Calculated properties

Task: estimate the N12-SX result for the lithium mercury aluminum selenide LiHg2AlSe4 (I-4).
Answer: theoretical max. energy gap near EF 1.937 eV and theoretical ε(lowest unoccupied) − ε(highest occupied) 1.937 eV